Task: estimate the DFT-r2SCAN result for Mg3Sb2 (P-3m1) (-1.5% biaxial strain in the (0001) plane).
Answer: strain along the (0001) plane normal 0.761 %

Task: estimate the DFT-PBEsol result for GaAlN2 (P3m1) (+1.2% biaxial strain in the (0001) plane).
Answer: strain along the (0001) plane normal -0.622 %

Q: What does DFT-PBEsol give for Ti2CS MAX phase (-1% biaxial strain parallel to (0001))?
A: The strain along the (0001) plane normal is 0.598 %.

Q: What does DFT-PBEsol give for wurtzite BeO (P63mc) (-1% biaxial strain parallel to (0001))?
A: The strain along the (0001) plane normal is 0.380 %.

Task: estimate the DFT-r2SCAN result for NaN3 (R-3m) (+0.8% biaxial strain in the (0001) plane).
Answer: strain along the (0001) plane normal -0.337 %

Task: estimate the DFT-PBEsol result for hexagonal WC (P-6m2) (+2% biaxial strain parallel to (0001)).
Answer: strain along the (0001) plane normal -0.716 %

Task: estimate the DFT-PBEsol result for delafossite CuGaO2 (+2.4% biaxial strain parallel to (0001)).
Answer: strain along the (0001) plane normal -1.035 %

Q: What does DFT-PBEsol give for ordered Ge0.25Si0.75 (P3m1) (+1.6% biaxial strain parallel to (0001))?
A: The strain along the (0001) plane normal is -0.519 %.

Q: What does DFT-PBEsol give for TiSiC2 (R3m) (+1.5% biaxial strain in the (0001) plane)?
A: The strain along the (0001) plane normal is -0.816 %.

Task: estimate the rev-vdW-DF2 result for hexagonal graphite (C) (-1.2% biaxial strain parallel to (0001)).
Answer: strain along the (0001) plane normal -0.241 %

Task: estimate the DFT-PBEsol result for InAl2N3 (P3m1) (+1.5% biaxial strain parallel to (0001)).
Answer: strain along the (0001) plane normal -0.697 %

Task: estimate the DFT-PBEsol result for HfSiC2 (P3m1) (-1.6% biaxial strain in the (0001) plane).
Answer: strain along the (0001) plane normal 1.695 %

Q: What does DFT-PBEsol give for 3R-CuAlO2 (-1% biaxial strain parallel to (0001))?
A: The strain along the (0001) plane normal is 0.323 %.

Q: What does DFT-PBEsol give for hexagonal ZnS (+0.8% biaxial strain parallel to (0001))?
A: The strain along the (0001) plane normal is -0.493 %.

Q: What does DFT-PBEsol give for ordered Mg0.5Zn0.5O (P3m1) (+1% biaxial strain parallel to (0001))?
A: The strain along the (0001) plane normal is -1.279 %.

Task: estimate the DFT-PBEsol result for wurtzite ZnO (+3.6% biaxial strain parallel to (0001)).
Answer: strain along the (0001) plane normal -3.944 %